Computed values

formula; symmetry; case; theory; remark; result
TaIrSi; Pnma; neutral Ir vacancy, 24-atom cell, from the pure elements; MACE-MPA-0 (machine-learned potential); -; energy of formation 2.5 eV
HoNi2Ge2; I4/mmm; -; MS-B86bl; not the ground state; calculated energy gap 0.0 eV
TiNb; -; thin (110)-oriented layer, ~10 Å thick, outermost Nb replaced by Al; GGA-PBEsol; -; workfunction 4.1 eV
TlCdBr3(001) slab; Pnma; slab thickness = 15.2 Å; HSE; -; "mean nearest-neighbor separation 2.846 Å; z_max − z_min of the slab's atomic positions 14.30 Å; minimum interatomic distance 2.666 Å"
Ba4PtPd2; I-42d; Au substituting for Pt, 1 in 4; HSE; -; DOS near EF (about ±0.4 eV) 0.474 states/eV per atom
Ca2Cr3O8; C2/m; -; r²SCAN; -; magnetic moment 0.5 Bohr magnetons per atom
GaBNP(11-20) slab; P3m1; slab thickness = 6.4 Å; HSE; -; surface energy σ 1.1 J/m²
SrCaYAgSe4; P2/m; -; vdW-DF; -; heat of formation -1.8 eV/atom